Q: What does LDA give for a sheet of H2CoO2 (space group P-3m1) (3 layers)?
A: The density of states within about 0.2 eV of the Fermi level is 0.881 states/eV per atom, the spin polarisation near the Fermi level is -99.94 % and the largest spin moment on one atom is 2.552 μB.